First-principles data

HSE06 + SOC predicts that p-type transport in ordered In$_{0.5}$Ga$_{0.5}$N in Pmc2$_{1}$, orthorhombic has a highest power factor over relaxation time (300 K) of 10 ×10¹⁰ W/(m K² s), a highest power factor over relaxation time (600 K) of 32 ×10¹⁰ W/(m K² s) and a highest power factor over relaxation time (900 K) of 56 ×10¹⁰ W/(m K² s).
r2SCAN+rVV10 predicts that wurtzite magnesium selenide in P6$_{3}$mc, hexagonal has a thermal pressure at 300 K (a) of 0.86 MPa/K, a thermal pressure at 300 K (b) of 0.86 MPa/K and a thermal pressure at 300 K (c) of 0.69 MPa/K.
r2SCAN + SOC gives electrons in skutterudite CoAs3 in Im-3 (remark: The undoped crystal's own electrons and holes change the coefficient by 10 μV/K or more up to 10¹⁹ per cm³ at 300 K, up to 10²⁰ at 600 K and up to 10²⁰ at 900 K, and the second set's often at heavier doping and lower temperature too. Those values, of which some even have their sign reversed, hang on the gap, and on giving electrons and holes the same relaxation time. r2SCAN usually makes a gap too narrow. HSE06 gives these bands a gap of 0.58 eV) a Seebeck coefficient at 900 K (doping 1e+18 per cm³) of 74 μV/K, a Seebeck coefficient at 900 K (doping 1e+19 per cm³) of 45 μV/K, a Seebeck coefficient at 900 K (doping 1e+20 per cm³) of -230 μV/K and a Seebeck coefficient at 900 K (doping 1e+21 per cm³) of -208 μV/K.
r2SCAN gives Ba$_{3}$MgGe$_{2}$ in Ibam, orthorhombic (300 K) a lattice thermal conductivity within one 100 nm grain (a) of 0.80 W/(m K), a lattice thermal conductivity within one 100 nm grain (b) of 0.77 W/(m K) and a lattice thermal conductivity within one 100 nm grain (c) of 0.91 W/(m K).